* monoclinic ordered Al0.5In0.5Se2 [#12]: r2SCAN+D3(BJ) (remark: doubtful: the cell and its end members may not have kept one structure) energy of mixing from InSe2 and AlSe2 in the C2/m structure 21.77 meV/atom